DFT results

r2SCAN predicts that Be2Cd3SSe4 (I-4m2) (+3% biaxial strain in the (001) plane) has a me* of 0.16 m0. r2SCAN predicts that Sc3Y2Ga2N7 (R3m, #160) (under an applied pressure of 3 GPa) has a mean atomic volume of 12 Å³ per atom. r2SCAN gives Ba2Au2Zn (C2/m, #12) ((001) biaxial strain, ε = -1.6%) a mean atomic volume of 30 Å³ per atom. PBEsol predicts that AuPd2CuSn2 (P3m1) has a density of states within about 0.2 eV of the Fermi energy of 0.319 states/eV per atom. r2SCAN+rVV10 predicts that LuPt7 (Fm-3m, #225) (remark: doubtful: it includes the strain energy of another functional's geometry) has a formation energy of -0.5 eV atom⁻¹. PBEsol gives Sr3MgO (Pm-3m) (remark: without LO-TO splitting) a top zone-centre optical mode of 196 cm^-1. PET-OMat-S (machine-learned potential) predicts that ReMo2PtTe8 (P2/m) (remark: doubtful: it includes the strain energy of another functional's geometry) has a formation energy of 0.0 eV atom⁻¹. PBEsol gives Ba2PdNiSb2 (P-6m2) (+2.4% biaxial strain in the (0001) plane) a mean atomic volume of 29 Å³ per atom.